Simulation summary

Crystal  Space group  Case  Method  Phonon thermal conductivity in the a direction inside one 100 nm grain [W/m-K]  Intragrain lattice thermal conductivity along b for a grain size of 100 nm [W/m-K]  Lattice thermal conductivity along the c axis within a single 100 nm grain [W/m-K]
Ga2Sr2SiO7  P2_1, monoclinic  at T = 300 K  r²SCAN  1.7  1.9  1.8
NaIO3  Pnma, orthorhombic  at T = 300 K  r²SCAN  1.3  1.6  1.3
BaV2(P2O7)2  P-1  at 600 K  r2SCAN+U  1.8  1.7  1.7
GaCa3N3  P6_3/m, hexagonal  at T = 600 K  r²SCAN  2.6  2.6  2.9
In2Sr3As4  Pnnm, orthorhombic  at T = 300 K  r2SCAN+rVV10  1.0  1.2  2.4
LiInW2O8  C2/c  at 600 K  r²SCAN  1.9  1.4  2.5
CaTe2O5  Pbcn, orthorhombic  at T = 300 K  r²SCAN  1.3  0.87  1.2
Al2MnSe3S  P1, triclinic  at T = 600 K  r²SCAN  1.9  2.0  2.4